Calculated properties

Cd1 Pb1 S3 Sn1 in Pm
functional: DFT (PBE)
remark: doubtful: the gap is so narrow that the bands may be inverted
conduction-band effective mass: 0.19 m_0